At the VASP (rev-vdW-DF2) level, CFI-type SiO2 at 310 K and 0.7 bar (20% Xe in Kr, emptied to 0.02 bar) shows a working capacity of 0.264 mmol/g and a share released of 78.9 %.